Q: What does PBEsol give for a (100)-oriented Ge$_2$Ni$_2$Zr surface in P4/nmm, #129 (7.6 Å film)?
A: The E$_{vac}$ − E$_F$ is 4.22 eV.

Task: estimate the r2SCAN result for a (10-10)-oriented MoPt$_5$ surface in P-62m, #189 (4.1 Å film).
Answer: E$_{vac}$ − E$_F$ 5.47 eV